Calculated properties

Formula & Space group & Case & Functional & Remark & Result \\
\hline
tetragonal rutile tin dioxide & - & Zn incorporated on the Sn sublattice neighboring Al incorporated on the Sn sublattice, charge -2, spin 1/2, about Cs symmetry, nucleus: O with 1 Al at 2.01 Å and 1 Sn at 2.15 Å, with the most spin & r2SCAN on HSE06 geometries & - & ¹⁷O quadrupolar coupling constant C$_{Q}$ -12.9 MHz; spin-up minus spin-down electron count in the atom's Voronoi cell 0.848 electrons \\
beta-gallium oxide & - & Zn incorporated on the Ga sublattice neighboring Cl incorporated on the O sublattice, charge +1, spin 1/2, on the Ga site with 4 O at a mean 1.84 Å and the O site with 3 Ga at a mean 1.91 Å, about C1 symmetry, nucleus: O with 3 Ga at 1.88 to 2.08 Å, 2.34 Å from the atom with the most spin & HSE06 & - & ¹⁷O A-tensor eigenvalue of smallest magnitude -7.97 MHz; ¹⁷O HFC principal value A$_{ii}$ (second largest in magnitude) -8.13 MHz; largest-magnitude principal value of the ¹⁷O hyperfine tensor -167 MHz; core contribution to the ¹⁷O Fermi contact term 45.6 MHz \\
YAG (YAG) & - & Cl in an interstitial position & r2SCAN with HSE06 band edges & a lower state may be missing & highest stable charge q 3 e \\
rearranged form of amorphous Al2O3 with F, then modified (O replaced by 2 F: 0.9 per nm²) & - & recoil ejection of AlF2 from the surface, kick along the outward normal to the group AlF2 as a whole, which has 2 Al-O bonds to the surface and whose Al lies 1.32 Å below the highest atom, 1.11 nm² cell at 0 K & r2SCAN molecular dynamics & not checked against measurements; a learned potential made the glass; the threshold for a recoil of one of its atoms alone could be quite different & energy threshold for recoil-induced ejection (E$_{thr}$) 15.2 eV; recoil-threshold to frozen-atom-removal energy ratio 1.97 \\
hydrogen-terminated Si(001)-2×1 surface, in-plane strain +1.5% (positive = tensile) & - & reaction Si3H8(g) + H* → SiH3* + Si2H6(g) (exchange with a surface group; the molecule's Si atom gives one of its own H atoms to the leaving group, and takes the surface's) at a surface Si atom, in-plane supercell area 2.44 nm² & transition-state theory on HSE06-D3(BJ)//r2SCAN+rVV10 & not checked against measurements & log10 of the reaction rate per free site in s⁻¹ from the gas at 1 Torr and 400 °C -8.7; log10 of the reaction rate per free site in s⁻¹ from the gas at 1 Torr and 600 °C -6.2; log10 of the reaction rate per free site in s⁻¹ from the gas at 1 Torr and 800 °C -4.7; log10 of the reaction rate per free site in s⁻¹ from the gas at 1 Torr and 1000 °C -3.6; lg(k/s⁻¹), adsorbed state → TS, at 400 °C -1.4; lg(k/s⁻¹), adsorbed state → TS, at 600 °C 1.9 \\
Si$_{2}$H$_{6}$* → SiH$_{3}$SiH$_{2}$* + H* over Ni-terminated δ-Ni$_{2}$Si(100) (axes b < a < c) in the presence of 5.7 Cl per nm² & - & slab cell with a surface area of 1.05 nm² & harmonic transition-state theory on rev-vdW-DF2 & this method missed its lab check on clean surfaces' barriers; the layer rearranges into a higher form than its reference, and a lower one may exist; an adsorbate has partly split; the barrier may be too high, as the path starts above the reactants' lowest state; the saddle has no imaginary mode on a rigid slab & base-10 logarithm of the per-site reverse rate constant in s⁻¹ at 300 °C and unit coverages 4.5 \\
α-cristobalite SiO2(101) with 4.9 single silanols per nm² & - & band of the bend of OH bonded to Si (one mode per cell) at the reacting site after the step O-Hf(C5H5)(NMe2)(OH)* + H2O → O-Hf(C5H5)(OH)2* + HNMe2 (earlier: HfCp(NMe2)3 binds at O-H and loses NMe2 as HNMe2, then H2O replaces the grafted group's NMe2 with OH, releasing HNMe2), 1.6 nm² cell & r2SCAN+rVV10 & the product may have lower forms & fraction of the band's vibrational character from the assigned motion 72 % \\
In-Ga-Zn oxide (amorphous, 3:1:2 metal atomic ratio) & - & O atom (neighbours Ga at 1.89 Å (which has 4 O), Zn at 1.95 Å (4 O), Ga at 1.95 Å (5 O); 2.87 Å from the defect) at an O vacancy (charge +2; the missing O was bonded to 1 In, 1 Ga and 2 Zn; nearest metals Zn at 2.6 Å, Zn at 2.9 Å, Ga at 3.1 Å, In at 3.1 Å and In at 3.4 Å), broadening of 1 eV, energy axis shifted so the ZnO peak matches experiment & r2SCAN with half a core hole & such values missed their lab check; a learned potential made the glass; includes a lasting rearrangement of the glass & O K-edge absorption threshold (taken at a cross-section of 0.25 Mb) 532.36 eV; absorption-weighted mean photon energy ⟨E⟩ at the O K edge from 528 to 548 eV 538.84 eV; energy position of peak 1 of 2 in the O K-edge X-ray absorption near-edge structure 535.1 eV; position of the 2nd of 2 oxygen K-edge absorption peaks 545.2 eV \\
HfO$_{2}$:Sc (Pca2₁, 6.25% cation-site substitution, 1.56% of O sites vacant for charge balance) & - & on a (001) polar-phase template at -2% epitaxial strain, in its own energetically favored orientation, one Hf$_{30}$Sc$_{2}$O$_{63}$ quasirandom configuration & LDA & not checked against measurements & relative energy with respect to the ferroelectric Pca2_1 film -26.0 meV per formula unit \\
Al$_{2}$O$_{3}$-on-Al$_{0.25}$Ga$_{0.75}$N heterostructure with (0001) substrate orientation & - & Ga atom (bonded to 3 N at 1.93 to 1.95 Å and 1 O at 1.94 Å; bonded to the added O; 1.6 Å into the Al0.25Ga0.75N from the interface at the N face (000-1) of Al0.25Ga0.75N) at an N dangling bond (backed by two Ga and one Al) with O in place of the N (charge 0; 1.2 Å into the Al0.25Ga0.75N from the interface at the N face (000-1) of Al0.25Ga0.75N) in a stack & r2SCAN ΔSCF on HSE06 geometries & atoms' shifts narrowly missed their lab check; one small model of the interface; the glass has partly ordered & Ga 2p core-level shift relative to the same atom in the defect-free structure 0.24 eV \\
amorphous SiO$_{2}$ on an amorphous InGaZnO$_{4}$ substrate & - & O atom (bonded to 1 Si at 1.69 Å, 1 Ga at 1.87 Å and 1 In at 2.33 Å; 3.0 Å from the defect's centre; 0.1 Å into the amorphous InGaZnO4 from the interface) at an O vacancy with added S (charge 0; 1.5 Å into the amorphous InGaZnO4 from the interface) in a stack & r2SCAN ΔSCF on HSE06 geometries & atoms' shifts narrowly missed their lab check; one small model of the interface & O 1s core-level shift relative to the same atom in the defect-free structure -0.23 eV \\
a free-standing (100) film of 6 cation layers cut from non-polar orthorhombic (Pbcn) ZrO2 & - & indexed on a 5.0 × 5.6 × 5.2 Å cell, with 1 × (O replaced by 2 F) on each face per 29 Å² cell & HSE06 on r2SCAN+rVV10 geometries & not checked against measurements; the Pbcn crystal isn't quite a minimum; the k-mesh can miss a band edge & ionisation potential averaged over the two faces 9.58 eV; EA (average of both surfaces) 3.88 eV; computed bandgap (counting any surface states) 5.7 eV \\
Sn_5 on β-Si$_{3}$N$_{4}$(10$\bar{1}$0) (4.5 NH$_{2}$ nm⁻² and 4.5 NH nm⁻²) & - & unreacted on the surface & PBEsol & the same calculation in r2SCAN+rVV10 missed its lab check & heaped or upright form energy, taken relative to the flat-lying form -1.26 eV \\
SiH$_{3}$(NiPr$_{2}$) on a fluorinated bixbyite Y$_{2}$O$_{3}$(111) slab with 3.1 F in bridging sites per nm² & - & associative (non-dissociative) adsorption at 0.52 nm⁻² & r2SCAN+rVV10 & - & net Bader charge of the adsorbate 0.03 e; adsorption-induced vacuum level shift 0.01 eV \\
Mg on Al's site near the interface of amorphous Al2O3 on amorphous InGaZnO4 & - & 0.5 Å into the amorphous Al2O3 from interface 2, at a site bonded to 4 O, Fermi level at the VBM of amorphous InGaZnO4, against hcp Mg and fcc Al & r²SCAN & one site in one model; not checked against measurements & defect formation energy in charge state -1 3.85 eV \\
amorphous Ga-Zn oxide (Ga:Zn = 1:1) & - & O atom (bonded to 1 Ga and 2 Zn; 3.42 Å from the defect) at interstitial H (charge +1; as a hydroxyl; nearest metals Ga at 2.4 Å, Zn at 2.4 Å, Ga at 3.0 Å, Zn at 3.1 Å and Zn at 3.5 Å) & LAK on r2SCAN geometries & such values missed their lab check; a learned potential made the glass; the sign means little, as η is near 1 & ¹⁷O quadrupolar coupling constant C_Q 3.95 MHz \\
the reaction N2H4* → 2 NH2* on Rh(211) precovered with 1.7 hfac per nm² & - & 1.78 nm² cell, hfac: hexafluoroacetylacetonate & harmonic transition-state theory on RPBE//rev-vdW-DF2 & the layer has a lower arrangement that the search missed; the search may have missed a lower arrangement of the layer; any barrier to entering the layer is left out & base-10 logarithm of the reaction probability per incident gas molecule at 300 °C, if not blocked by the layer 0.0 \\
platinum dialuminide & Fm$\bar{3}$m & Be in solid solution, chemical potentials bounded by the elemental phases or spontaneous vacancy formation, competing compounds not considered & RPBE on r2SCAN geometries & the same calculation in r2SCAN missed its lab check & activation energy for Al-vacancy-mediated diffusion at equilibrium under Pt-rich conditions, referenced to the most stable site 1.62 eV; activation energy for Al-vacancy-mediated diffusion at equilibrium under Al-rich conditions, referenced to the most stable site 4.07 eV \\
free-standing (101) slab of polar orthorhombic (Pca21) Hf$_{0.5}$Zr$_{0.5}$O$_{2}$ with 8 cation layers & - & polar axis c, Hf and Zr in alternate planes, with 1 × (3 O replaced by 2 N) on each face per 37 Å² cell, faces named by its polarization as cut & HSE06 on r2SCAN+rVV10 geometries & not checked against measurements; the film left that phase as it relaxed, and what it became depends on the search; the bare film is only metastable & oxygen-to-nitrogen exchange reaction energy of the bare film with NH$_{3}$, evolving H$_{2}$O, per 3 O replaced by 2 N (negative when favoured) 3.553 eV \\
sandwich of non-crystalline HfO$_{2}$ between TaN(001) slabs (oxygen content raised by 4.8 atoms per nm²) & - & O atom (bonded to 1 Al at 1.78 Å and 2 Hf at 2.03 to 2.15 Å; bonded to the added Al; 1.7 Å into the amorphous HfO2 from the electrode's outer plane) at Al on Ta's site (in the electrode's outer plane) in a stack & LAK ΔSCF on r2SCAN geometries & atoms' shifts narrowly missed their lab check; one small model of the interface; the stack has a lower, rebuilt form; the shift's zero is unsure by a few tenths of an eV & O 1s core-level shift relative to the mean binding energy 3 to 5.5 Å from the metal in defect-free amorphous HfO$_{2}$ 0.05 eV \\
(100)-(2×1) Si$_{0.5}$Ge$_{0.5}$ with one Cl on each dimer atom & - & etch step H(g) → H (on its neighbour Si), with the surface's Si-Si parted (the first reaction of H• near the Si-Si back bond of (*GeCl)(*Si)2SiCl), near the site: one Si atom starts bonded to Si at 2.36, Si at 2.36, Si at 2.39, Ge at 2.41 Å, 1.22 nm² cell & transition-state theory on HSE06-D3(BJ)//r2SCAN+rVV10 with a ωB97M-V cluster correction & r2SCAN+rVV10 missed its lab check on barriers; another bond may react more easily; one random arrangement of the alloy; semilocal DFT tends to lower or remove radicals' barriers; the saddle may be that of another motion & log10 of the reaction rate per free site (s⁻¹) from the gas at 1 Torr and 25 °C 4.0; log10 of the reaction rate per free site (s⁻¹) from the gas at 1 Torr and 250 °C 4.6; log10 of the reaction rate per free site (s⁻¹) from the gas at 1 Torr and 600 °C 4.9 \\
Al(CH3)3 adsorbed on Al/Ni-terminated NiAl(110) precovered with 3.0 (EtCp) per nm² & - & 1.64 nm² cell & RPBE//rev-vdW-DF2 & the same calculation in rev-vdW-DF2 missed its lab check on clean surfaces; it may split as it lands & E$_{ads}$ (negative if bound) 0.25 eV \\
amorphous In-Zn oxide (In:Zn = 5:1) & - & In atom (bonded to 5 O at 2.06 to 2.30 Å) (the higher in coupling of 2 such), defect-free, quenched sample 5 & r²SCAN & such values missed their lab check, which had only other elements; a learned potential made the glass & QCC C_Q for In-115 216 MHz; EFG tensor asymmetry 0.66 \\
gas-phase reaction between Ta(CH$_{3}$)$_{3}$Cl$_{2}$ and GeH$_{3}$ yielding Ta(CH$_{3}$)$_{3}$Cl and GeH$_{3}$Cl by abstraction & - & - & transition-state theory with Eckart tunneling on ωB97M-V//ωB97X-D3(BJ) & not checked against measurements; a structure keeps a stray imaginary mode; strong spin-orbit coupling is left out & log10(k$_{∞}$/cm³ molecule⁻¹ s⁻¹) at 100 °C -17.0; log10(k$_{∞}$/cm³ molecule⁻¹ s⁻¹) at 200 °C -16.3; log10(k$_{∞}$/cm³ molecule⁻¹ s⁻¹) at 300 °C -15.8; log10(k$_{∞}$/cm³ molecule⁻¹ s⁻¹) at 400 °C -15.4 \\